Task: estimate the rev-vdW-DF2 result for solid Ga(C5H15N2Si)3 (C5H15N2Si has SMILES CN(C)[N-][Si](C)(C)C) (molecular crystal, space group P-1, 4 formula units per primitive cell, hypothetical packing copied from the In analogue).
Answer: mean Ga-N bond length 1.894 Å, shortest intermolecular H-H contact 2.08 Å, shortest intermolecular N-H contact 2.71 Å and shortest intermolecular C-H contact 2.87 Å